Simulation summary

Calculations on gaseous Rh(EtCp)(C2H4) (name: (ethylcyclopentadienyl)(ethylene)rhodium) with ωB97M-V//ωB97X-D3(BJ) yield a Rh 4d contribution to the orbital from which the electron is removed in vertical ionisation of 50 %, a C 2p contribution to the orbital from which the electron is removed in vertical ionisation of 46 % and an rms radius of the hole orbital for vertical ionization of 1.8 angstrom.
With ωB97M-V//ωB97X-D3(BJ), we obtain for gaseous Rh(iPr-amd) (name: (N,N'-diisopropylacetamidinato)rhodium) (remark: a ground state's spin is unsure; spin-contaminated) a Rh 4d contribution to the orbital from which the electron is removed in vertical ionisation of 83 %, a Rh 5s contribution to the orbital from which the electron is removed in vertical ionisation of 8 %, a N 2p contribution to the orbital from which the electron is removed in vertical ionisation of 6 % and an rms radius of the hole orbital for vertical ionization of 1.3 angstrom.